Compound  Space group  Theory  Result
Sr2PbS3  P-3m1, #164  TASK  electron effective mass 0.46 mₑ
ordered Cs0.2Rb0.8Cl  Immm, #71  r²SCAN+D3(BJ)-ATM  formation energy from the elements -2.3 eV atom⁻¹